{"compound": "triclinic LiTl4Ni4O12", "space_group": "P1, no. 1", "method": "r²SCAN+U", "magnetisation [T]": 0.26}
{"compound": "monoclinic Y2AgAl3", "space_group": "Cm, no. 8", "method": "r2SCAN", "magnetisation [T]": 0.050, "spin polarisation at Fermi level [%]": 26}
{"compound": "triclinic TiBr3", "space_group": "P-1, no. 2", "method": "r²SCAN+U+rVV10", "magnetisation [T]": 0.10}
{"compound": "C36 MgNi2", "method": "r2SCAN", "magnetisation [T]": 0.17, "spin polarisation at Fermi level [%]": -42}
{"compound": "rhombohedral Cs2RbEuCl6", "space_group": "R-3m, no. 166", "method": "r²SCAN+rVV10", "magnetisation [T]": 0.18}
{"compound": "monoclinic Eu2MgMoO6", "space_group": "C2/m, no. 12", "method": "r2SCAN", "magnetisation [T]": 1.35, "spin polarisation at Fermi level [%]": 100}
{"compound": "triclinic FeTcF6", "space_group": "P-1, no. 2", "method": "r²SCAN+U", "magnetisation [T]": 0.11}
{"compound": "monoclinic KCu3P3O8F6", "space_group": "C2/c, no. 15", "method": "r²SCAN+U", "magnetisation [T]": 0.13}
{"compound": "monoclinic Tl3AlCr2Se6", "space_group": "C2/m, no. 12", "method": "r2SCAN", "magnetisation [T]": 0.25, "spin polarisation at Fermi level [%]": 73}
{"compound": "tetragonal Cr2Pt9Sb", "space_group": "P4/mmm, no. 123", "method": "r2SCAN", "magnetisation [T]": 0.41, "spin polarisation at Fermi level [%]": 46}
{"compound": "triclinic C20H20N6NiO10", "space_group": "P-1, no. 2", "method": "r²SCAN+rVV10", "magnetisation [T]": 0.044}
{"compound": "orthorhombic Cr5Fe", "space_group": "Cmmm, no. 65", "method": "r2SCAN", "magnetisation [T]": 0.32, "spin polarisation at Fermi level [%]": 34}
{"compound": "Li2MnCl6", "space_group": "P21/c", "method": "r²SCAN+U", "magnetisation [T]": 0.18}
{"compound": "Y5In2Ge", "space_group": "I4/mcm", "method": "r2SCAN", "magnetisation [T]": 0.051, "spin polarisation at Fermi level [%]": 59}
{"compound": "tetragonal Ti5CoZn4", "space_group": "P4/mmm, no. 123", "method": "r2SCAN", "magnetisation [T]": 0.12, "spin polarisation at Fermi level [%]": 27}
{"compound": "cubic TiCoRhGe", "space_group": "F-43m, no. 216", "method": "r2SCAN", "magnetisation [T]": 0.43, "spin polarisation at Fermi level [%]": 100}